r2SCAN meta-GGA predicts that Ni2B (dinickel boride) [I4/mcm, tetragonal] (at 8 gigapascals) has a lowest zone-center optical phonon frequency (negative if imaginary) of 172.0 cm⁻¹.